According to r2SCAN, BeHoSi [P4/nmm] has a V/N of 17 Å³/atom.

According to r2SCAN, Al6ZnOs4Ge [P2] has a shear modulus G of 119 GPa and a tensile modulus of 299 GPa.

At the r2SCAN level, BiNb2O6 [Pnma] shows a formation energy per atom of -2.4 eV atom⁻¹.

At the the study of doping limits (r2SCAN+rVV10, against HSE06's band edges) level, diarsenic trisulfide [P21/c] shows an n-type pinning energy below the CBM of 0.37 eV and a p-type pinning energy relative to the VBM of 0.07 eV.

Measurements on Ag2O3 (Fdd2) find a formation enthalpy of 33.9 kJ/mol, or 0.0703 eV/atom (298 K). According to r2SCAN, Ag2O3 [Fdd2] has a formation energy per atom of 0.0 eV atom⁻¹.

At the r2SCAN+rVV10 level, the (010) surface of InGa2AlO6 [Pna21] shows a depth of the valence band maximum below the vacuum level in semilocal DFT of 8.18 eV and a semilocal EA of 5.05 eV.

At the r2SCAN+D4 level, the (0001) facet of graphane (CH) [P-3m1] shows a surface energy σ of 0.1 J/m².

At the r2SCAN+rVV10 level, a BeHgTe2(001) slab [I-42d] shows a surface energy σ of 0.5 J/m².

According to r2SCAN, the (100) surface of RuBe8Ge7P16 [P-4] has a surface energy σ of 1.1 J/m².

According to r2SCAN+rVV10, the neutral selenium vacancy in AlCdSbSe [R3m] has a total magnetic moment difference (cell with one vacancy minus perfect cell) of 0.00 Bohr magnetons.

According to r2SCAN, barium tetratitanate [Pmmn] has a formation energy per atom of -3.4 eV atom⁻¹.

According to PBEsol, SnTi2O6 [P-31m] has a V/N of 11 Å³/atom.

According to PBEsol, a Zr2ON2(010) slab [Pnma] has a surface energy σ of 1.2 J/m².

At the PBEsol level, Hf12N13 [R-3] shows a V/N of 12 Å³/atom.

According to r2SCAN, Al2Ru [P6222] has a B_0 of 184 GPa.

According to r2SCAN, W2AlGeSi2 [Aem2] has a B_0 of 206 GPa.